First-principles data

With r2SCAN+rVV10, we obtain for a P atom (bonded to 4 W of the surface) of reacted PCl3 (split into P (on W) and 3 × Cl (on W)) on clean W(110) (at a coverage of 0.88/nm²) (remark: other products may be lower) a shortest P(adsorbate)–W(surface) bond length of 2.39 Å, a d$_{max}$(P–W) to the surface of 2.78 Å and a height relative to the topmost heavy atom of the surface before adsorption of 1.7 Å.